DFT results

Calculations on the formation of neutral [Fe(C$_{4}$H$_{3}$O$_{6}$)(H$_{2}$O)$_{3}$] plus H$_{2}$O and H⁺ from the [Fe(C$_{4}$H$_{4}$O$_{6}$)(H$_{2}$O)$_{4}$]⁺ cation in water (ligand, in any protonation state: L-tartrate) with r2SCAN-D4/SMD//B3LYP-D4 with 12 explicit outer waters (remark: the same calculation in ωB97M-V/SMD missed its lab check; the method's mean absolute error on like measurements is 2.6 log units) yield a pKa at 25 °C of 1.6.

Calculations on HF-mediated Sc–N bond scission in the ScN model cluster Sc(OH)$_{2}$(H$_{2}$O)-NHSc(OH)$_{2}$(H$_{2}$O) in water (microsolvated by 3 extra waters, 1 mol/L etchant, metal binds the entering ligand first) with PBE0-D3(BJ)/SMD//B3LYP-D4 (remark: this method missed its lab check; includes the metal's uptake of water; the metal may hold too few waters; forms with a further bridge, which can be much lower, were left out) yield a Gibbs energy of the reactant complex relative to the separated reactants (25 °C) of -75.6 kJ/mol, a Gibbs energy of the first transition state relative to the separated reactants (Sc-F forms, 25 °C) of -37.1 kJ/mol, a Gibbs energy of the intermediate relative to the separated reactants (with the bond whole and a new group other than water on the metal, 25 °C) of -96.2 kJ/mol, a Gibbs energy of the second transition state relative to the separated reactants (Sc-N breaks and H transfer, 25 °C) of -43.6 kJ/mol and a Gibbs energy of the product complex relative to the separated reactants (25 °C) of -135.7 kJ/mol.

With rev-vdW-DF2//r2SCAN+rVV10, we obtain for the reaction Al* + 3 F* + NH3(g) → Al vacancy + AlF3(NH3)(g) at a top Al atom (originally bonded to 5 F) on (11$\bar{2}$0) face of alpha-AlF$_{3}$ (A = 1.39 nm² per surface cell) (remark: not checked against measurements) an overall reaction energy per atom removed of 1.82 eV.

With harmonic transition-state theory on r2SCAN+rVV10//rev-vdW-DF2, we obtain for the reaction Mo(acac)* + O* → Mo* + CH3C(O)2CHC(CH3)O* on Mo(321) (acac: acetylacetonate) (remark: the same calculation in rev-vdW-DF2 missed its lab check on barriers; the barrier may be too low, as DFT didn't follow the whole path) a log10 of the forward rate constant in s⁻¹ (200 °C, per site at unit coverages) of -19.1, a log10 of the forward rate constant in s⁻¹ (300 °C, per site at unit coverages) of -13.5, a log10 of the forward rate constant in s⁻¹ (400 °C, per site at unit coverages) of -9.6 and a log10 of the backward rate constant in s⁻¹ (300 °C, per site at unit coverages) of 0.0.

Calculations on electron-impact ion-pair formation from gas-phase GeH$_{2}$(OH) giving GeH(OH)⁺ and H⁻ with CCSD(T)//ωB97X-D3(BJ) (remark: not checked against measurements) yield a thermochemical threshold energy at 0 K of 10.16 eV.

Calculations on K migration by the interstitial mechanism in monoclinic ZrO2 [P21/c] (path: the lowest for long-range travel along one line, charge +1) with HSE06 (remark: a rival form or path lies close; not checked against measurements) yield a lowest principal value of the saddle's elastic dipole less the ground state's orientation average (positive if it expands the crystal) of -1.1 eV, a middle principal value of the saddle's elastic dipole less the ground state's orientation average (positive if it expands the crystal) of 15.4 eV and a highest principal value of the saddle's elastic dipole less the ground state's orientation average (positive if it expands the crystal) of 16.7 eV.

With CCSD(T)//ωB97X-D3(BJ), we obtain for the gas-phase ion-pair formation e⁻ + ZrMeCl3 → ZrCl3⁺ + CH3⁻ + e⁻ (remark: not checked against measurements) a thermochemical threshold energy at 0 K of 10.83 eV.

Calculations on CO on Se's site in free-standing monolayer 2H-WSe2 with dielectric-dependent range-separated hybrid r2SCAN yield a most stable charge with Fermi level in mid gap of 0.00 e, a highest stable charge of 1 e and a lowest stable charge of -1 e.

Calculations on the reaction CH2CHCH* + O* → CH2CHC* + OH* on Rh(111) with rev-vdW-DF2 (remark: not checked against measurements) yield a reaction energy (each species adsorbed separately) of 0.07 eV.

Calculations on Ti(NMe2)4 adsorbed on β-Si3N4(0001) with 6.0 NH2 and 6.0 NH per nm² (molecular adsorption, coverage 0.67 nm⁻²) with r2SCAN+rVV10 yield a deformation energy of the surface of 0.02 eV, a deformation energy of the adsorbate of 0.10 eV, an interaction energy of the deformed adsorbate and surface of -1.00 eV and a nonlocal dispersion term of the adsorption energy of -0.58 eV.

With optB88-vdW//rev-vdW-DF2, we obtain for *MoO$_{2}$(NH)Br → *MoO$_{2}$(HBr)N on β-Mo$_{2}$N(001) (Mo/N termination) (remark: the same calculation in rev-vdW-DF2 missed its lab check; the program warned about an electronic state; a reactant or product has no intact minimum) an activation barrier from the adsorbed reactant of 2.43 eV.

With LDA, we obtain for polar orthorhombic ZrO$_{2}$ (space group 29) with cation-site Sr at 3.12% and compensating O vacancies on 1.56% of the O sublattice (lattice-matched to the polar phase's (111) plane under -3% biaxial strain, own minimum-energy orientation, cation disorder from a single Zr$_{31}$SrO$_{63}$ SQS) (remark: not checked against measurements) a shortest edge of the pseudocubic cell of 4.981 Å, a middle edge of the pseudocubic cell of 4.994 Å and a longest edge of the pseudocubic cell of 5.159 Å.

With RPBE-D3//r2SCAN+rVV10, we obtain for HfCl$_{4}$ adsorbed on GaAs(110) with one OH on each top Ga and one H on each top As (coverage 0.74 per nm², reacted: split into HfCl3 (on O) and Cl (on Ga), 1 Hf-Cl bond opened) (remark: not checked against measurements; the surface is metastable, as it has a lower form; other products may be lower) a reactive adsorption energy from the gas (negative if exothermic) of -1.77 eV.

With ωB97M-V//ωB97X-D3(BJ), we obtain for the gas-phase dissociation RuCp(SiH3)(CO) → RuCp(SiH3) + CO (remark: not checked against measurements; far from the other functionals) a bond dissociation energy at 0 K of 2.65 eV.

Calculations on an O atom (bonded to 1 In, 1 Ga and 1 Zn at 1.83 to 2.13 Å) (the lower in coupling of 2 such) in a-InGaZnO (In:Ga:Zn = 2:2:1) (defect-free, melt-quenched sample 1) with HSE06 on r2SCAN geometries (remark: such values missed their lab check; a learned potential made the glass) yield a quadrupole coupling C_Q of ¹⁷O of 5.49 MHz.

With HSE06 on r2SCAN geometries, we obtain for an O atom (bonded to 3 In and 1 Zn; 3.28 Å from the defect) at interstitial H (charge +1; as a hydroxyl; nearest metals In at 2.5 Å, In at 2.6 Å, In at 2.7 Å, Zn at 2.9 Å and Ga at 3.2 Å) in underdense amorphous InGaZnO$_{4}$ of density 4.75 g/cm³ (remark: such values missed their lab check; a learned potential made the glass) a quadrupole coupling C_Q of ¹⁷O of 3.35 MHz.

Calculations on a C atom (in C3H9Si; bonded to 3 H and Si; one of 3 alike) of the adsorbed product of the step SiMe3(NMe2) → SiMe3* + NMe2* on clean TiN(100) (0.86 nm⁻² coverage) with r2SCAN on r2SCAN+rVV10 geometries (remark: the product may have lower forms) yield a Bader charge of C (ground state) of -0.74 e and a range of the initial-state C 1s shifts over the like atoms (highest less lowest) of 0.22 eV.

With r2SCAN-D4//ωB97X-D3(BJ), we obtain for the reaction Mg(O$_{2}$CH)$_{2}$(g) + e⁻ → Mg(O$_{2}$CH)⁺(g) + O$_{2}$CH⁻(g) + e⁻ (remark: not checked against measurements) a thermochemical threshold energy at 0 K of 9.11 eV.

With ωB97M-V/C-PCM//B3LYP-D4, we obtain for the aqueous cleavage of the P-O bond of PO(OH)2-OSi(OH)3 (a cluster model of phosphosilicate glass) by F⁻ (associative pathway, 3 additional explicit waters, etchant concentration 1 mol/L) (remark: this method missed its lab check) a Gibbs energy barrier at 25 °C (largest rise from the reactants or any minimum reached first) of 110.4 kJ/mol and a log10 of the Eyring rate per bond in s⁻¹ (25 °C, 1 mol/L of etchant) of -6.6.

Calculations on the etch step (*O)2SiF2 + HF(g) + HF(g) → (*O)SiF3 + *OH + HF(g) (HF breaking the Si-O back bond, with a second HF as the proton's relay; once the site has reacted with 1 HF) on amorphous SiO$_{2}$ with a surface concentration of 1.4 free –OH sites/nm² (1.45 nm² slab cell, reaction at the Si with starting bonds of 1.58 and 1.58 Å to F and 1.59 and 1.60 Å to O, of which the 1.60 Å one is cleaved) with r2SCAN+rVV10 (remark: not checked against measurements; one patch of a glass that a learned potential made; one site of one small amorphous model; the surface is metastable, as it has a lower form) yield a reaction energy (from the separated reactants to the separated products) of -0.42 eV, a reaction energy (from the separated reactants to the separated products, at the best site found) of -0.57 eV and a reaction energy (from the separated reactants to the adsorbed products, before desorption) of -0.95 eV.

With LAK + Boltzmann transport with a constant mean free path, we obtain for NbTe4 [P4/mcc] (r2SCAN structure) (remark: the same calculation in r2SCAN missed its lab check; without dispersion, so weakly bound layers or chains may lie too far apart; so anisotropic that a polycrystal's value can lie far from the mean) an apparent carrier density from the size of the mean Hall coefficient at 295 K of 0.411 ×10²² cm⁻³ and a Hall mobility at 295 K per nm of mean free path of 3.58 cm²/(V s).

With r2SCAN-D4/SMD//B3LYP-D4, we obtain for the aqueous cleavage of the Si-O bond of Si(CH=CH2)(OH)2-OSiH3 (a cluster model of a low-k film or a silane's monolayer) by acid hydrolysis with H3O⁺ (with 3 extra explicit water molecules and 1 M etchant, via a direct route with no adduct, other than the lowest route identified) (remark: this method missed its lab check; probably too high, as the hydronium must stay beside the bond) a Gibbs energy barrier at 25 °C (largest rise from the reactants or any minimum reached first) of 98.8 kJ/mol.

Calculations on a Zn atom (bonded to 4 O; 3.71 Å from the defect) at an O vacancy holding two H (charge +2; as one H on metal and a hydroxyl; the missing O was bonded to 3 In and 1 Ga; nearest metals Ga at 1.7 Å, In at 2.3 Å, In at 2.6 Å, In at 2.9 Å and In at 3.3 Å) in a-InGaZnO (In:Ga:Zn = 3:1:1) with r2SCAN (remark: such values missed their lab check; a learned potential made the glass) yield a quadrupole coupling C_Q of ⁶⁷Zn of 35.7 MHz and a field-gradient asymmetry η of 0.67.

With ωB97M-V//PBE0-D3(BJ), we obtain for the gas-phase reaction ReMe(CO)5 → ReMe(CO)4 + CO (remark: not checked against measurements) a bond dissociation enthalpy at 298 K of 151.1 kJ/mol, a Gibbs energy of reaction at 298 K and 1 bar of 102 kJ/mol, a Gibbs energy of reaction at 500 K and 1 bar of 67 kJ/mol and a Gibbs energy of reaction at 700 K and 1 bar of 32 kJ/mol.